{"formula": "bare Pt(111)", "case": "surface Pt atom (bonded to 9 Pt, and to Ta of the adsorbate; 0.1 Å above the adsorbate-free surface's top heavy atom; one of 2 alike) beside the adsorbed product of the step TaCl5 → TaCl4* + Cl*, coverage 0.94 per nm²", "xc": "r2SCAN ΔSCF on r2SCAN+rVV10 geometries", "remark": "its lab check passed, but had no case like this; the program warned about the relaxation's electronic state; the product may have lower forms", "core-level Pt 4f7/2 binding energy (from the Fermi level, calibrated to one measured line) [eV]": 71.26, "core-level Pt 4f7/2 binding-energy shift (relative to the substrate's own line) [eV]": 0.19, "initial-state part of the Pt 4f7/2 shift (relative to the substrate's own line) [eV]": -0.17, "final-state (screening) part of the Pt 4f7/2 shift (relative to the substrate's own line) [eV]": 0.36}